Simulation summary

Q: What does rev-vdW-DF2 + harmonic transition-state theory give for subsurface B migration toward the (110) surface of W (1.8 × 10¹⁴ B atoms/cm², migration from the most favorable site 2.15–4.3 Å deep to the most favorable one no deeper than 2.15 Å) (remark: not checked against measurements)?
A: The log10 of the rate constant in s⁻¹ (200 °C) is -4.5, the log10 of the rate constant in s⁻¹ (300 °C) is -1.4 and the log10 of the rate constant in s⁻¹ (400 °C) is 0.8.

Task: estimate the rev-vdW-DF2 result for gaseous C4H14B2Cl6N2Si2 (SMILES C[Si](C)(Cl)[NH+]1[B-](Cl)(Cl)[NH+]([Si](C)(C)Cl)[B-]1(Cl)Cl) (from the crystal with space group Pbca, 4 formula units per primitive cell).
Answer: mean Si-N bond length 1.824 Å

Q: What does PBEsol give for the band of the bend of OH bonded to Si (mixed with the Si-O stretch of OH bonded to Si; motion of the slab's own bonds; one mode per cell) at the reacting site before the step O-H* + SiMe3(NMe2) → O-SiMe3* + HNMe2 on Si$_{0.5}$Ge$_{0.5}$(100), dimers OH-terminated on Si and H-terminated on Ge, alternating sides along the row (computational cell 1.2 nm² in area) (remark: one random arrangement of the alloy)?
A: The harmonic wavenumber is 858 cm-1.

Q: What does r²SCAN give for an indium vacancy defect paired with a zirconium-on-indium substitution in zinc-blende InP (at the lowest point of the migration energy curve) (remark: this method missed its lab check)?
A: The lowest principal value of the elastic dipole (positive if it expands the crystal) (charge -2, Fermi level at the valence band top) is -8.2 eV, the middle principal value of the elastic dipole (positive if it expands the crystal) (charge -2, Fermi level at the valence band top) is -7.3 eV and the highest principal value of the elastic dipole (positive if it expands the crystal) (charge -2, Fermi level at the valence band top) is -6.7 eV.

Task: estimate the HSE06 result for an O vacancy with added 2 H near the interface of orthorhombic Hf0.5Zr0.5O2(100) on amorphous SiO2 (5.9 Å into the orthorhombic Hf0.5Zr0.5O2 from interface 1) (remark: one site in one model; the passivant doesn't stay bonded at the defect; this method missed its lab check).
Answer: transition level above valence band of orthorhombic Hf0.5Zr0.5O2 (+4/+2) 2.49 eV

Q: What does binary-encounter-Bethe (BEB) theory on Hartree-Fock orbitals with an ωB97M-V threshold give for gaseous InMe2(OMe) (name: methoxodimethylindium) (remark: not checked against measurements)?
A: The electron-impact ionization rate coefficient (Maxwellian electrons, kT = 2 eV) is 4.6e-16 m³/s, the electron-impact ionization rate coefficient (Maxwellian electrons, kT = 3 eV) is 3.3e-15 m³/s and the electron-impact ionization rate coefficient (Maxwellian electrons, kT = 5 eV) is 2e-14 m³/s.

Task: estimate the HSE06 result for a silicon-on-gallium substitution paired with a manganese-on-gallium substitution in wurtzite GaN (P6$_{3}$mc, no. 186) (lowest-energy configuration for each charge state) (remark: not checked against measurements).
Answer: transition level above valence band (+1/0) 1.23 eV, pressure coefficient of the transition level's height above the valence band (+1/0) 14 meV/GPa and pressure coefficient of the transition level's depth below the conduction band (+1/0) 24 meV/GPa

Q: What does ωB97M-V//ωB97X-D3(BJ) give for the bimolecular gas-phase exchange VCl4 + SiH(CH3)3 → VHCl3 + SiCl(CH3)3 (remark: not checked against measurements)?
A: The activation enthalpy at 298 K (from separated reactants, doublet path) is 72.2 kJ/mol.

Q: What does r²SCAN give for zincblende ZnO with 4.17% Ge and 4.17% charge-compensating vacancies on the cation sublattice (zero pressure, one Zn$_{44}$Ge$_{2}$O$_{48}$ SQS) (remark: not checked against measurements)?
A: The energy relative to the wurtzite phase is 21.0 meV per formula unit.

Q: What does r2SCAN+rVV10 give for an O atom (in C4H13N2OZr; bonded to H and Zr; accepting an H bond from O) of the adsorbed product of the step O-Zr(NMe2)3* + H2O → O-Zr(NMe2)2(OH)* + HNMe2 (earlier: Zr(NMe2)4 binds at O-H and loses NMe2 as HNMe2) on a-InGaZnO$_{4}$ (6.9 OH/nm²) (coverage 0.86 × 10¹⁴ cm⁻²) (remark: one small patch, and a learned potential made the glass; the surface is metastable, as it has a lower form; the product may have lower forms)?
A: The bond length O-H is 0.96 Å, the bond length O-Zr is 2.06 Å, the hydrogen-bond length from H to its acceptor (accepted from O) is 1.62 Å and the height above the adsorbate-free surface's top heavy atom is -0.5 Å.

Task: estimate the PBEsol ΔSCF on HSE06 geometries result for a C atom (bonded to 1 C at 1.66 Å and 3 Si at 1.88 to 1.94 Å; bonded to the added C; 1.3 Å into the 4H-SiC from the interface) at C on Si's site (charge 0; 2.0 Å into the 4H-SiC from the interface) in a stack of heterostructure of SiO$_{2}$ on 4H-SiC with (1$\bar{1}$00) substrate orientation (remark: atoms' shifts narrowly missed their lab check; one small model of the interface).
Answer: core-level C 1s binding-energy shift (relative to the same atom without the defect) 0.60 eV, initial-state part of the C 1s shift (relative to the same atom without the defect) 0.69 eV and final-state (screening) part of the C 1s shift (relative to the same atom without the defect) -0.09 eV

Q: What does r2SCAN+rVV10 give for AlN in the sodium chloride structure with Ca occupying 6.25% of the cation positions and 2.08% of the N positions left vacant to balance the charge (zero pressure, one Al$_{45}$Ca$_{3}$N$_{47}$ SQS)?
A: The volume per cation site is 17.24 Å³.

Q: What does r²SCAN give for an Pt atom inserted into amorphous W$_{4}$N (relaxed from the largest voids, site-averaged) (remark: a learned potential made the glass)?
A: The Bader charge of Pt (at the easiest hop's saddle) is -1.18 e, the Bader volume of Pt (at the easiest hop's saddle) is 19.4 Å³, the magnetic moment of Pt (at the easiest hop's saddle) is 0 μB and the distance from Pt to its nearest atom (at the easiest hop's saddle) is 2.43 Å.

Q: What does LAK on r2SCAN geometries give for an O atom (bonded to 3 In and 1 Ga; 2.95 Å from the defect) at an O vacancy holding one H (charge +1; as H on metal; the missing O was bonded to 1 In and 2 Ga; nearest metals Ga at 1.9 Å, Ga at 2.5 Å, In at 2.6 Å, In at 2.9 Å and Ga at 3.6 Å) in amorphous In-Ga oxide (In:Ga = 2:1) (remark: such values missed their lab check; a learned potential made the glass)?
A: The quadrupole coupling C_Q of ¹⁷O is 3.61 MHz.

Task: estimate the LDA on r2SCAN+rVV10 geometries result for a polar o-phase (Pca21) ZrO$_{2}$ (001) film with 6 layers of metal ions and vacuum on both sides (polar along c, 1×2 in-plane supercell, 2 ion pairs adsorbed (OH⁻ on the positive side, H⁺ on the negative side), 2 substitutional gadolinium on zirconium sites and 1 oxygen vacancy per 53 Å² supercell, dopants in the cation plane nearest the negative polar surface) (remark: the same calculation in r2SCAN+rVV10 missed its lab check; includes a lasting rearrangement of the host; the doped film is only metastable with the dopants in the middle; includes a rearrangement of a face with the dopants in the middle).
Answer: segregation energy from the film's middle (negative if favorable) -0.302 eV per Gd

Task: estimate the rev-vdW-DF2 result for the reaction RhCp(CO)2* + H* → Rh(CO)2* + CpH* on Rh(100) (remark: this method missed its lab check; an adsorbate's ring lies on the surface, and has nearly left its metal; the saddle is only one stage's, and another may be higher; DFT didn't follow the whole path).
Answer: activation barrier from the separately adsorbed reactants 1.05 eV

Task: estimate the HSE06 result for Ca on Hf's site next to N on O's site in monoclinic HfO2 (P21/c) (charge -2, spin 1/2, on the O site with 4 Hf at a mean 2.20 Å, about C1 symmetry, nucleus: O with 3 Hf at 2.04 to 2.17 Å, 2.77 Å from the atom with the most spin).
Answer: isotropic ¹⁷O hyperfine coupling a -9.47 MHz, axial ¹⁷O hyperfine coupling b (A∥ = a + 2b) -5.59 MHz, quadrupole coupling eQVzz/h of ¹⁷O -0.72 MHz, field-gradient asymmetry η 0.53, net spin on the atom (in its Voronoi cell) 0.033 electrons and net s spin on the atom (in its PAW sphere) 0.001 electrons

Task: estimate the G0W0@ωB97X-D3(BJ)//ωB97X-D3(BJ) result for gaseous (CF3)2CHOH (name: hexafluoroisopropanol).
Answer: binding energy of occupied level 7 (counted from the highest, with levels of like energy grouped) 16.5 eV, binding energy of occupied level 8 (counted from the highest, with levels of like energy grouped) 16.8 eV, binding energy of occupied level 9 (counted from the highest, with levels of like energy grouped) 17.2 eV, binding energy of occupied level 10 (counted from the highest, with levels of like energy grouped) 17.4 eV and binding energy of occupied level 11 (counted from the highest, with levels of like energy grouped) 17.9 eV

Q: What does r2SCAN+rVV10 on r2SCAN geometries give for an Mo atom inserted into amorphous Sc$_{2}$O$_{3}$ (E$_{F}$ = (E$_{VBM}$ + E$_{CBM}$)/2) (remark: not checked against measurements; a learned potential made the glass)?
A: The most stable charge state is 4 e.

Q: What does LAK on r2SCAN geometries give for an O atom (bonded to 3 Ga; 3.80 Å from the defect) at interstitial H (charge -1; as H on metal; nearest metals Ga at 1.7 Å, Ga at 1.8 Å, Ga at 2.6 Å, Ga at 2.9 Å and Ga at 3.2 Å) in amorphous Ga$_{2}$O$_{3}$ (a-Ga$_{2}$O$_{3}$) (remark: such values missed their lab check; a learned potential made the glass; usually not the lowest form at this charge; the sign means little, as η is near 1)?
A: The quadrupole coupling C_Q of ¹⁷O is -4.75 MHz.

Q: What does RPBE//r2SCAN+rVV10 give for the etch step (*O)3Si(SH) + H2O(g) → (*O)2Si(OH)(SH) + *OH (H2O breaking the Si-O back bond) on α-cristobalite SiO2(101) with 4.9 single silanols per nm² (1.63 nm² cell) (remark: not checked against measurements)?
A: The adsorption energy before reaction (negative if bound) is -0.41 eV.

Task: estimate the DLPNO-CCSD(T)/CBS//B3LYP-D4 plus ωB97M-V/SMD solvation result for the aq. reaction forming Si(OH)$_{4}$ plus ScCl(OH)$_{2}$(H$_{2}$O) from HCl plus Si(OH)$_{3}$(OSc(OH)$_{2}$(H$_{2}$O)) (1 M undissociated species in pure water, implicit solvent only) (remark: checked against only a few measurements).
Answer: Gibbs energy of reaction at 25 °C -51.2 kJ/mol

Task: estimate the TASK on r2SCAN+rVV10 geometries result for a ferroelectric Pca2_1 ZrO$_{2}$(001) film sandwiched between Zr-terminated ZrB$_{2}$(0001) electrodes under short-circuit conditions (8 cation monolayers, single-domain state, abrupt contacts to AlB$_{2}$-type ZrB$_{2}$ strained onto the film, P defined relative to centrosymmetric cubic fluorite) (remark: not checked against measurements; the film became distorted at an interface).
Answer: out-of-plane electric field in the film (negative if it opposes the polarization) -2.1 MV/cm

Task: estimate the rev-vdW-DF2 result for the reaction CC(O)CC(CF3)O* → CCCC(CF3)O* + O* on Al/Cu-terminated θ-CuAl2(101) (remark: the surface itself rearranges).
Answer: C-O distance in the transition state (breaking bond) 1.87 Å, magnitude of the transition state's imaginary frequency (rigid slab) 410 cm-1, net Bader charge on the adsorbate in the transition state -3.79 e and zero-point correction to the forward barrier -0.06 eV